Crystal	Symmetry	System	Functional	Remark	Vertical optical emission energy, conduction band to defect, charge +3 before capture [eV]	Optical ionization energy (vertical) for electron detrapping from charge +2 [eV]
monoclinic HfO2	P21/c	C on O's site next to Sn on Hf's site, on the O site with 3 Hf neighbours at a mean 2.08 Å, net spin 1 μB at charge +3 and 0 μB at charge +2	DD-r2SCAN	it has rearranged away from the named sites; one charge is never the lowest (negative U); such values missed their lab check	2.49	5.23